Calculated properties

With r²SCAN+rVV10, we obtain for the band of the O-H stretch of hydrogen-bonded OH bonded to Ga and In (the lower in wavenumber of 2 such; one mode per cell) at the reacting site before the step O-SiH2(NEt2)* + H2O → O-SiH2(OH)* + HNEt2 (earlier: SiH2(NEt2)2 binds at O-H and loses NEt2 as HNEt2) on amorphous InGaZnO4 surface with 6.9 OH groups per nm² (slab model with a cell area of 1.2 nm²) (remark: such values missed their lab check in r2SCAN+rVV10; one small patch, and a learned potential made the glass; rough for a hydrogen-bonded group) an anharmonic frequency (Morse estimate) of 2969 1/cm.

Calculations on the band of the N-H stretch of weakly hydrogen-bonded NH bonded to Hf and Si (one mode per cell) at the reacting site after the step N-H* + Hf(NMe2)4 → N-Hf(NMe2)3* + HNMe2 on β-Si3N4(10-10) covered with NH2 (4.5 nm⁻²) and NH (4.5 nm⁻²) (slab model with a cell area of 1.3 nm²) with r²SCAN+rVV10 (remark: such values missed their lab check in r2SCAN+rVV10; the product may have lower forms; rough for a hydrogen-bonded group) yield an anharmonic frequency (Morse estimate) of 3345 1/cm.

Calculations on the band of the O-H stretch of weakly hydrogen-bonded OH bonded to Si (the higher in wavenumber of 2 such; one mode per cell) at the reacting site after the step La-O-H* + HfCl4 → La-O-HfCl3* + HCl (earlier: LaCp3 binds at O-H and loses Cp as CpH, then H2O replaces the grafted group's Cp with OH, releasing CpH (twice)) on Q³ α-cristobalite SiO2(101) surface (4.9 SiOH nm⁻²) (slab model with a cell area of 1.6 nm²) with r²SCAN+rVV10 (remark: such values missed their lab check in r2SCAN+rVV10; the product may have lower forms; rough for a hydrogen-bonded group) yield an anharmonic frequency (Morse estimate) of 3533 1/cm.